Calculated properties

Th2Ni3 (space group Cmcm), interstitial N / r2SCAN / change in total magnetic moment of the cell on adding one N atom 0.00 μB